Compound & Symmetry & System & Method & E_surf [J/m^2] \\
\hline
Sr2SnGe & P21/m & (10-1) surface, ending in 2 Sr over SnGe & r2SCAN & 0.41 \\
(01-12)-oriented MnWF6 surface & R-3 & terminated by F over 2 F & r2SCAN+U & 0.32 \\
(10-17)-oriented Sb4Te3 surface & R-3m & terminated by SbTe over Sb2Te & r2SCAN+rVV10 & 0.38 \\
(110)-oriented Zn2BeO3 surface & Imm2 & terminated by a half layer of O over Zn & r2SCAN & 1.54 \\
SnVO(PO4) & P-1 & (010)-oriented surface, terminated by a half layer of O over V & r2SCAN+U & 0.79 \\
(001)-oriented orthorhombic WP surface & - & terminated by P over W & r2SCAN & 2.31 \\
Co2NbSn & Fm-3m & (111) surface, ending in half a plane of Nb over Co & r2SCAN & 2.23 \\